Calculations on Hf-doped cubic SrTiO3 (Pm-3m) with 3.7% of the Ti sites substituted (6.2×10²⁰ cm⁻³) (periodic dopants in charge state q = 0, undoped lattice parameters from r2SCAN, w/o SOC) with r2SCAN (remark: not checked against measurements; forms that distort the whole host were lower) yield a number of itinerant carriers in the host bands per dopant of 0.00.

With PBEsol, we obtain for layered hexagonal (held flat) GaN with Cr on 25% of the cation sites (stress-free, one quasi-random Ga36Cr12N48 cell) (remark: not checked against measurements; an electronic state is unsure) a cell length a of 3.362 Å and a lattice constant c of 4.459 Å.

With DD-r²SCAN, we obtain for zirconium incorporated on the aluminum sublattice adjacent to silicon incorporated on the aluminum sublattice in alpha-aluminum(III) oxide (lowest-energy structure taken separately for each charge) (remark: the pair may not be bound; not checked against measurements) a trace of the relaxation volume tensor for q = +2, E_F at the VBM of 8.2 Å^3, a defect relaxation volume in charge state +2 at E_F = E_CBM of 24.3 Å^3, a biaxial strain coefficient of the formation energy ((001) plane, tensile strain positive) in charge state +2, Fermi energy at the valence-band maximum of -100 meV/%, a rate of change of the formation energy with uniaxial-stress tensile strain along [100], q = +2, Fermi energy at the valence band edge, lowest value over orientations of -36 meV/% and a strain coefficient of the formation energy (tension positive) for uniaxial loading along [100] with free lateral relaxation, most positive over orientations, charge +2, Fermi level at E_V of -34 meV/%.

Calculations on nitrogen at the Σ19 (116)[1-10] symmetric tilt boundary of body-centered cubic W (one impurity atom per 0.62 nm²) with r2SCAN (remark: this method missed its lab check) yield a min E_seg vs. interstitial solute in bulk W (E_seg < 0: segregation favored) of -2.78 eV.

With RPBE//rev-vdW-DF2, we obtain for Cu(Me-amd) adsorbed on Al/Cu-terminated η2-CuAl(001) (axes b < c < a) (Me-amd: N,N'-dimethylacetamidinate) (remark: the same calculation in rev-vdW-DF2 missed its lab check on binding energies) a G_ads (harmonic), 10 Pa, 200 °C of -1.46 eV, a G_ads (harmonic), 10 Pa, 300 °C of -1.14 eV and a G_ads (harmonic), 10 Pa, 400 °C of -0.82 eV.

Calculations on an O atom (bonded to 1 In and 2 Ga at 1.83 to 2.14 Å) in a-InGaO (In:Ga = 1:1) (quenched, defect-free, sample ID 5) with LAK on r²SCAN geometries (remark: such values missed their lab check; a learned potential made the glass) yield a ¹⁷O QCC (C_Q) of 5.07 MHz.

With r²SCAN+rVV10, we obtain for t-PbZr0.5Ti0.5O3(001) (space group P4mm) between TiC(001) electrodes in short circuit (17 cation planes thick, ending in (Zr,Ti)O2, ordered alloy, rock-salt TiC strained to fit the film, abrupt single-domain model, at the interface that the polarization points away from) (remark: not checked against measurements; the electrode is strained by up to 7.7%) an areal density of Zr(film)–Ti(electrode) contacts of 12.6 per nm², a d_min(Zr_film–Ti_electrode) of 3.11 Å and a mean interfacial bond length between film Zr and electrode Ti of 3.11 Å.

Calculations on a Cl atom (bonded to Hf of the surface) of reacted WCl6 (split into Cl5W (on Hf and O) and Cl (on Hf)) on a-HfO2 with OH coverage of 6.7 nm⁻² (at a coverage of 0.84/nm²) with r²SCAN on r²SCAN+rVV10 geometries (remark: one small patch, and a learned potential made the glass; other products may be lower) yield a net Bader charge of the chlorine atom in the ground state of -0.69 e, a Cl Bader charge (core-hole state, incl. hole charge) of 0.05 e and an extra electrons in the adsorbate's Bader volumes with the core hole relative to the ground state (overestimate of charge transfer) of 0.14.

Calculations on Ge on Se's site in Zn4SeS3 [P-43m] (an ordered alloy) with G₀W₀@r²SCAN + r²SCAN relaxation energies (remark: the host's gap may be too narrow; not converged with the cell's size; not checked against measurements) yield a charge-state transition level (-/2-) referenced to the VBM of 2.73 eV.

With PBEsol, we obtain for layered hexagonal (held flat) AlN with Zn on 16.7% of the cation sites and Ti on 16.7% of the cation sites (clamped to the wurtzite phase's (0001) plane at -3% biaxial strain, one quasi-random Al32Zn8Ti8N48 cell) (remark: not checked against measurements) an energy above the wurtzite film of 527.0 meV per formula unit.

With TASK on r²SCAN+rVV10 geometries, we obtain for a polar Pca2_1 HfO2(001) slab between the (110) faces of two tungsten electrodes shorted together (thickness 8 cation planes, bcc W matched in-plane to the film, ideal abrupt single-domain model, P measured from the cubic fluorite reference, per outermost cation at the top interface 1/2 O taken out and 1/2 N put in, P directed at the top interface) (remark: not checked against measurements) a Δ(E_CBM − E_F) at the top interface relative to the stoichiometric termination of -1.08 eV.

Calculations on an O atom (bonded to H and O; donating an H bond to O) of intact adsorbed H2O2 on hydroxylated monoclinic ZrO2(-111) surface (4.5 bridging OH/nm²) (at a coverage of 0.75/nm²) with HSE06 ΔSCF on r²SCAN+rVV10 geometries (remark: not checked against measurements; at best metastable, as a reacted form is lower; a bond of the surface opens; less sure, as electrons probably drifted into a level that the hole pulls down) yield an O 1s CLS vs. gaseous H2O2 (O site bonded to H and O) of -2.93 eV.

With r²SCAN molecular dynamics, we obtain for the Te primary knock-on atom (PKA) in Sb2Te3 (diantimony tritelluride) (tetradymite, 6 Sb neighbours, 140 atoms, 0 K, r2SCAN+rVV10 lattice, kick ~3° from a bond line, directed toward the bonded atom, 3° off the nearest bond, θ = 132° from c, impact parameter 0.2 Å at the Sb atom 3.2 Å downstream) a maximum kinetic energy of any atom other than the PKA at a recoil energy of 6.91 eV of 3.4 eV, a maximum kinetic energy of any atom other than the PKA at a recoil energy of 8.29 eV of 4.4 eV, a maximum kinetic energy of any atom other than the PKA at a recoil energy of 9.09 eV of 5.1 eV and a maximum kinetic energy of any atom other than the PKA at a recoil energy of 9.95 eV of 5.8 eV.

Calculations on W diffusion along the Σ13 (510)[001] symmetric tilt grain boundary in bcc Mo with PBEsol (remark: the same calculation in r2SCAN missed its lab check) yield a total activation energy for diffusion along [001] of 2.62 eV and a total activation energy for diffusion along [1-50] of 4.23 eV.

With r²SCAN+rVV10, we obtain for monolayer H-MoTe2 on a polar monolayer of α-In2Se3 (2×2 on √3×√3 cells, rotated by 30°, the polar layer strained to fit, as the polar layer's dipole switches from away from H-MoTe2 to toward it) (remark: not checked against measurements; rough, as the gap is nearly or fully closed) a change in the vacuum-to-vacuum electrostatic potential difference, Δ(φ_above − φ_below) of 2.239 V.

With r²SCAN+rVV10//rev-vdW-DF2, we obtain for *CF3CHO → *CF3CO + *H on Ir(111) predosed with iodine to 2.9 atoms nm⁻² (1.03 nm² surface supercell) (remark: the same calculation in rev-vdW-DF2 missed its lab check on clean surfaces' barriers; any barrier to entering the layer is left out; only an estimate, as no saddle converged) an energy of the activated complex relative to the reactant in the gas phase of -1.47 eV.

Calculations on Ga vacancy near the pseudomorphic Al0.25Ga0.75N/GaN(0001) interface (1.6 Å into GaN from interface 2, N-face GaN (000-1) / Al0.25Ga0.75N, 4-fold N coordination) with HSE06 (remark: one site in one model; the defect moves or rebonds away from this site; this method missed its lab check) yield an isotropic hyperfine coupling constant A_iso of the 14N nucleus with the most spin density, charge state +4 of 31.2 MHz.

With rev-vdW-DF2//r²SCAN+rVV10, we obtain for initially bare Si(111), with adatoms and rest atoms (2×2), after adsorbing 3.9 HCl per nm² (1.53 nm² cell) (remark: a rebuilt layer, which a real surface needn't reach; r2SCAN+rVV10 missed its lab check on level shifts) a vacuum level shift relative to the unmodified surface, referenced to the electrostatic potential deep in the slab of 0.36 eV.

With r2SCAN, we obtain for an O atom (bonded to 1 In and 2 Ga; 3.17 Å from the defect) at an O vacancy (charge +2; the missing O was bonded to 1 In and 2 Ga; nearest metals In at 1.8 Å, Ga at 2.2 Å, Ga at 2.5 Å, In at 3.2 Å and Ga at 3.5 Å) in amorphous In-Ga-Zn oxide (In:Ga:Zn = 1:4:1) (remark: not checked against measurements; a learned potential made the glass; includes a lasting rearrangement of the glass; without the cell's charged background, about 0.2 eV higher per unit of positive charge; with the core hole its sign may differ) an initial-state O 1s core-level binding energy shift relative to the O average in the defect-free film of 0.35 eV and an O 1s BE shift (initial state only, same atom, defective minus pristine) of 0.20 eV.

With r²SCAN+rVV10, we obtain for the reaction SiH2Cl* → SiHCl* + H* (decomposition of an adsorbed fragment; the group's H moves to a surface Ge atom that is three or more bonds from its site, and its Si atom bonds to a surface Ge atom that is two bonds from its site) at the two atoms of one dimer (Ge-SiH2Cl and Ge-Cl) on otherwise clean Ge(001)-2×1 with in-plane strain ε∥ = −1.5% (surface cell area 2.48 nm²) (remark: a state with two lone dangling bonds may have a lower, spin-polarized form; other bonds change too; the reference surface relaxed to a lower form; the surface rearranged as it relaxed) a ZPE correction to the reaction energy of -0.01 eV.

Calculations on the gas-phase ligand exchange SiBr4 + Al(N(CH3)2)3 → SiBr3N(CH3)2 + Al(N(CH3)2)2Br with PBE0-D3(BJ)//ωB97X-D3(BJ) (remark: not checked against measurements) yield an enthalpy of reaction at 298 K of -78.5 kJ/mol.

With r2SCAN, we obtain for an O atom (bonded to 2 Ga and 2 Zn; 2.92 Å from the defect) at an O vacancy holding one H (charge -1; as H on metal; the missing O was bonded to 3 Ga; nearest metals Ga at 1.7 Å, Ga at 1.8 Å, Ga at 2.2 Å, Zn at 2.9 Å and Ga at 3.1 Å) in a-GaZnO (Ga:Zn = 2:1) (remark: such values missed their lab check; a learned potential made the glass; metals trap two of the electrons) a ¹⁷O QCC (C_Q) of 3.15 MHz and a quadrupole asymmetry parameter η of 0.09.

With r2SCAN, we obtain for O replacing C at the Si-core Frank partial of vacancy type in hexagonal SiC (carborundum) [P63mc] (4H polytype, b = 1/4[0001], line direction ⟨11-20⟩, fault plane (0001), lowest-energy core found, one defect every 12.3 Å along the line) (remark: not checked against measurements) a charge transition level ε(+2/+1) at the dislocation core, relative to the bulk VBM of 0.60 eV, a charge transition level ε(+1/0) at the dislocation core, relative to the bulk VBM of 1.03 eV, an ε(+2/+1) − E_VBM in the bulk of 1.70 eV and an ε(+1/0) − E_VBM in the bulk of 1.97 eV.

Calculations on S on O's site near the interface of amorphous HfO2 on monolayer WS2 (0.7 Å into the amorphous HfO2 from interface 1, at a site bonded to 2 Hf, Fermi level at the VBM of monolayer WS2, against orthorhombic S8 and O2 molecules) with HISS (remark: one site in one model; not converged with the cell's size; not checked against measurements) yield a formation energy, charge state +2 of 1.13 eV.